Task: estimate the DFT-r2SCAN result for MgCdSe2 [Cm, #8].
Answer: polycrystalline transverse sound velocity 1.900 km s⁻¹ and elastic Debye temperature θD 210.9 K

Task: estimate the DFT-PBEsol result for TiNbMoCo [F-43m, #216].
Answer: net magnetization 0.04 μB per atom

Task: estimate the DFT (LDA) result for Nb4B2SnS [P-6m2].
Answer: DOS near EF (about ±0.2 eV) 0.390 states/eV per atom

Q: What does DFT-HSE06 give for PbLaNaSeTe2 [Cmcm, #63]?
A: The V/N is 31.5 Å³ per atom.

Q: What does HISS+SOC give for CaIrRuSn2 [I-4m2, #119] (remark: without LO-TO splitting)?
A: The highest Γ-point phonon frequency is 252 cm-1.

Q: What does PET-MAD-S 1.6 (machine-learned potential) give for C3Si4Ge7 [R3m, #160]?
A: The frequency of the lowest Γ-point optical mode (negative values denote imaginary frequencies) is 45.24 cm-1.

Task: estimate the rev-vdW-DF2 result for MgRh2O6 [P-31m, #162].
Answer: enthalpy of formation -1.24 eV atom⁻¹

Task: estimate the HISS result for FrNa2TaO4 [I-42m, #121] (remark: doubtful).
Answer: directionally averaged hole effective mass (harmonic mean) 1.577 m_0

Task: estimate the optB88-vdW result for Be2Pb2P3Sb [C2, #5] (remark: doubtful: it includes the strain energy of another functional's geometry).
Answer: enthalpy of formation 0.00 eV atom⁻¹

Q: What does optB88-vdW give for AuGaSe2 [R-3m, #166] (on the lattice of AuAlSe2)?
A: The DOS near EF (about ±0.2 eV) is 0.070 states/eV per atom.

Q: What does DFT-r2SCAN give for BaCuAgSnGe [C2, #5] (on the lattice of BaAuAgSnGe)?
A: The DOS near EF (about ±0.2 eV) is 0.379 states/eV per atom.

Task: estimate the MACE-MPA-0+D3(BJ) (machine-learned potential) result for ZnHg2O3 [Cc, #9].
Answer: V/N 15.7 Å³ per atom